{"formula": "Ba2MgBi2", "sg": "Cmc21", "xc": "r2SCAN shifted to the HSE06 gap+SOC", "n_a(589 nm)": 3.93, "refractive index n_b at 589 nm": 3.76, "refractive index at 589 nm for light polarized along c": 3.72}
{"formula": "Ga2GeS24V12", "sg": "Imm2", "xc": "r2SCAN shifted to the HSE06 gap", "n_a(589 nm)": 3.52, "refractive index n_b at 589 nm": 3.70, "refractive index at 589 nm for light polarized along c": 4.01}
{"formula": "Co2O6Sr3", "sg": "C2/m", "xc": "r2SCAN+U shifted to the HSE06 gap", "refractive index at 589 nm in a direction 4° from the a axis": 2.10, "refractive index n_b at 589 nm": 2.35, "n (λ = 589 nm, E nearly ⊥ ab)": 2.61}
{"formula": "AsAu2BiNa4", "sg": "Amm2", "xc": "r2SCAN shifted to the HSE06 gap+SOC", "n_a(589 nm)": 2.70, "refractive index n_b at 589 nm": 3.21, "refractive index at 589 nm for light polarized along c": 4.59}